Computed values

Crystal & System & Functional & Remark & Result \\
\hline
Al$_{0.67}$Sc$_{0.33}$N in the NaCl (B1) structure containing 2.08% zinc and 2.08% hafnium on the metal sites & zero stress, one Al$_{30}$Sc$_{16}$HfZnN$_{48}$ special quasirandom structure (SQS) & DFT (LDA) & not checked against measurements & unit-cell dimension a 4.194 Å \\
bulk α-PbO2-type (Pbcn) GeO2 & - & PBEsol on r2SCAN+rVV10 geometries & not checked against measurements & total energy minus that of the bulk rutile (P42/mnm) phase 98.0 meV per cation \\